formula, case, functional, remark, result
amorphous SiO2 slab bearing 4.1 OH per square nanometer of surface, "band of the O-H stretch of weakly hydrogen-bonded OH bonded to Si (one mode per cell) at the reacting site after the step O-H* + Si2Cl6 → O-Si(SiCl3)Cl2* + HCl (SiCl3 = trichlorosilyl), simulation cell of 1.5 nm²", GGA-PBEsol, "not checked against measurements; one small patch, and a learned potential made the glass; the product may have lower forms; rough, from few k-points", "absolute IR intensity A per cell (E ∥ surface, both directions summed) 990 km/mol"
Si(100)-(2×1):H with one H bonded to each Si of every dimer, "band of the rock of CH3 bonded to C (mixed with the rock of CH2 bonded to two C; rock of CH2 bonded to C and Si; the lower in wavenumber of 2 such; one mode per cell) at the reacting site after the step Si-H* + Si(nPr)(OMe)3 → Si-Si(nPr)(OMe)2* + MeOH, simulation cell of 1.2 nm²", GGA-PBEsol, not checked against measurements; the product may have lower forms, IR intensity per cell with the field normal to the surface 8.1 km/mol